Computed values

Cd3PbSe4 [Cm, No. 8], +2.4% biaxial strain in the (100) plane | DFT (LDA) | mean biaxial stress (tension positive): 1.568 GPa | harmonic average of the effective mass of holes over crystal directions: 0.628 m_0
alpha-Si3N4, +2.4% biaxial strain in the (0001) plane | DFT-PBE | mean biaxial stress (tension positive): 10.84 GPa
ordered Ta0.5Nb0.5Ru [P4/mmm, No. 123], -3.6% biaxial strain in the (001) plane | DFT-PBE | mean biaxial stress (tension positive): -12.37 GPa
WS3 [Pm-3m, No. 221], +3% biaxial strain in the (001) plane | DFT-r2SCAN | mean biaxial stress (tension positive): 6.128 GPa
ordered Mg0.5Zn0.5HfO3 [R3, No. 146], -2.4% biaxial strain in the (0001) plane, other dimensions held | DFT-r2SCAN | mean biaxial stress (tension positive): -12.68 GPa
monoclinic HfO2, -2.25% biaxial strain in the (001) plane, other dimensions held | DFT-r2SCAN | mean biaxial stress (tension positive): -14.54 GPa
SnSi2Ge3 [I-4m2], +3% biaxial strain in the (001) plane | DFT-PBE | mean biaxial stress (tension positive): 3.086 GPa
ordered Mg0.5Zn0.5Al2O4 [Cm, No. 8], +1.5% biaxial strain in the (001) plane, other dimensions held | DFT-r2SCAN | mean biaxial stress (tension positive): 6.466 GPa
CuAg2Co [P2/m, No. 10], -1.6% biaxial strain in the (010) plane | DFT-PBEsol (remark: doubtful) | mean biaxial stress (tension positive): -4.090 GPa
Mo4SeTe7 [Pm], -1.5% biaxial strain in the (001) plane | rev-vdW-DF2 | mean biaxial stress (tension positive): -2.472 GPa
Ga8Se5S3 [Cm], -3.6% biaxial strain in the (100) plane, other dimensions held | r²SCAN+D3(BJ) | mean biaxial stress (tension positive): -5.977 GPa
zinc-blende GaSb [F-43m], +2.4% biaxial strain in the (110) plane | revPBE (remark: doubtful) | mean biaxial stress (tension positive): 2.162 GPa